Calculated properties

At the r²SCAN level, Pd6TiY (P4/mmm) shows a reflectance dip wavelength of 500 nm and a reflectivity at the dip of 52 %.

According to r²SCAN+rVV10, Cs3Np2PaSe6 (C2/m) has an occupation n_5f per Np atom of 4.1, a band center ε_5f − E_F of occupied Np states of -1.74 eV, an occupation n_4p per Se atom of 4.7 and a band center ε_4p − E_F of occupied Se states of -3.87 eV.

At the r²SCAN+U level, BaLaMn2O5 (P4/mmm) shows a perceptual lightness L* of 40, a colour parameter a* of -2, a b* of -9 and a chroma C* of 9.

According to r²SCAN, ordered Rb1.5Li0.5TcO4 (P-3m1) has a m_e* of 24.00 m_e.